DFT results

The (101) facet of copper(II) oxide in P4_2/mmc (film 10.1 angstroms in thickness) was studied in PET-OMat-S (machine-learned potential), where its specific surface energy equals 0.67 J/m2.

The (110) facet of Cd1 Li3 in Fm-3m (film 7.0 angstroms in thickness) was studied in PBEsol+D3 (remark: doubtful: it includes the strain energy of another functional's geometry), where its specific surface energy equals 0.86 J/m2.

The (010) facet of ordered Hf0.5ZrTi0.5N in Amm2 (film 7.6 angstroms in thickness) was studied in PET-OMAD-S (machine-learned potential), where its specific surface energy equals 2.17 J/m2.

The (001) surface of AgFeAs in P4/nmm (18.3 Å film) was studied in SevenNet-l3i5 (machine-learned potential), where its specific surface energy equals 0.36 J/m2.

The (101) facet of Ni1 Zr2 in I4/mcm (film 6.0 angstroms in thickness) was studied in DFT (r2SCAN) (remark: doubtful: it includes the strain energy of another functional's geometry), where its specific surface energy equals 1.84 J/m2.

The (11-20) surface of InGaS3 in R3c (9.5 Å film) was studied in DFT-PBE (remark: doubtful: it includes the strain energy of another functional's geometry), where its specific surface energy equals 0.30 J/m2.

Within DFT-PBE, the (110) facet of Mo1 Ni4 in I4/m (film 4.1 angstroms in thickness) is found to have a specific surface energy of 2.50 J/m2.

Within DFT-PBE, the (010) facet of Ge2 Ni1 Pt1 in P2_1/m (film 7.3 angstroms in thickness) is found to have a specific surface energy of 1.23 J/m2.

Within DFT (r2SCAN), the (110) facet of beta-cristobalite silicon dioxide in I-42d (film 12.5 angstroms in thickness) (remark: doubtful: it includes the strain energy of another functional's geometry) is found to have a specific surface energy of 2.14 J/m2. Experimentally, SiO2 (phase not stated) has a mean surface energy of 0.287 J/m².

Within DFT-PBE, the (010) facet of Ge2 N4 Si1 in P2_1/m (film 6.0 angstroms in thickness) (remark: doubtful: it includes the strain energy of another functional's geometry) is found to have a specific surface energy of 2.07 J/m2.

The (010) facet of ordered Sn0.25Ge0.75Te in Cm (film 10.6 angstroms in thickness) was studied in DFT-PBEsol, where its specific surface energy equals 0.39 J/m2.

Within DFT-PBE, the (110) facet of Si1 Ti2 Zn1 in Pmmm (film 4.5 angstroms in thickness) is found to have a specific surface energy of 1.55 J/m2.

Within SevenNet-0 (machine-learned potential), the (11-20) facet of As2 B1 Ga1 in R3m (film 3.7 angstroms in thickness) is found to have a specific surface energy of 0.32 J/m2.

Within TPSS, the (100) facet of ordered Ge0.5Si0.5O2 in Cmmm (film 15.3 angstroms in thickness) (remark: doubtful: it includes the strain energy of another functional's geometry) is found to have a specific surface energy of 1.20 J/m2.

The (001) facet of Co1 Pt1 Si2 in P2_1 (film 4.8 angstroms in thickness) was studied in DFT-PBEsol (remark: doubtful: it includes the strain energy of another functional's geometry), where its specific surface energy equals 1.19 J/m2.

Within DFT-PBEsol, the (001) facet of scheelite-type silver perrhenate (film 11.3 angstroms in thickness) is found to have a specific surface energy of 0.23 J/m2.

Within DFT-PBE, the (11-20) facet of ilmenite-type magnesium metastannate (film 5.3 angstroms in thickness) (remark: doubtful: it includes the strain energy of another functional's geometry) is found to have a specific surface energy of 1.37 J/m2.

The (010) facet of tantalum(V) oxide in Cmmm (film 19.4 angstroms in thickness) was studied in SevenNet-l3i5 (machine-learned potential), where its specific surface energy equals 0.65 J/m2.

Within DFT-PBE, the (110) facet of L10 TiGa (film 9.8 angstroms in thickness) (remark: doubtful: it includes the strain energy of another functional's geometry) is found to have a specific surface energy of 1.36 J/m2.

The (010) facet of ordered W0.2Mo0.8 in Fmmm (film 8.9 angstroms in thickness) was studied in DFT-PBE (remark: doubtful: it includes the strain energy of another functional's geometry), where its specific surface energy equals 2.89 J/m2.

Within DFT (r2SCAN), the (111) surface of L12 Fe3Pd in Pm-3m (4.3 Å film) (remark: doubtful: it includes the strain energy of another functional's geometry) is found to have a specific surface energy of 1.99 J/m2.

Within vdW-DF-cx, the (11-20) facet of ordered Ba0.5Sr0.5O in R-3m (film 9.6 angstroms in thickness) (remark: doubtful: it includes the strain energy of another functional's geometry) is found to have a specific surface energy of 1.31 J/m2.

The (100) facet of Ir5 Ru1 in C2/m (film 8.8 angstroms in thickness) was studied in DFT (LDA), where its specific surface energy equals 2.86 J/m2.

The (110) facet of β-YDS (film 10.8 angstroms in thickness) was studied in MACE-MPA-0+D3(BJ) (machine-learned potential), where its specific surface energy equals 1.24 J/m2.

Within MACE-MPA-0 (machine-learned potential), the (010) surface of ScInN2 in C2/m (4.9 Å film) is found to have a specific surface energy of 2.00 J/m2.

Within DFT-PBE, the (0001) facet of In2 Pt3 in P6_3/mmc (film 6.9 angstroms in thickness) (remark: doubtful: it includes the strain energy of another functional's geometry) is found to have a specific surface energy of 0.88 J/m2.

The (001) facet of orthorhombic calcium chloride in Pnnm (film 10.3 angstroms in thickness) was studied in rSCAN (remark: doubtful: it includes the strain energy of another functional's geometry), where its specific surface energy equals 0.46 J/m2.

The (11-20) facet of Co1 Cu1 in P-6m2 (film 6.1 angstroms in thickness) was studied in DFT-PBEsol, where its specific surface energy equals 2.33 J/m2.

Within DFT (r2SCAN), the (010) facet of N3 Ti2 Zr1 in Immm (film 8.8 angstroms in thickness) is found to have a specific surface energy of 1.50 J/m2.

Within DFT-PBE, the (001) facet of Mo1 Si6 W2 in Immm (film 4.8 angstroms in thickness) is found to have a specific surface energy of 2.65 J/m2.

The (110) facet of ordered Sc0.25In0.25Al0.5N in Imma (film 4.3 angstroms in thickness) was studied in MACE-MPA-0 (machine-learned potential), where its specific surface energy equals 0.81 J/m2.

Within PET-OMAD-S (machine-learned potential), the (11-20) facet of Mo1 N2 Ti1 in P-6m2 (film 8.6 angstroms in thickness) is found to have a specific surface energy of 2.27 J/m2.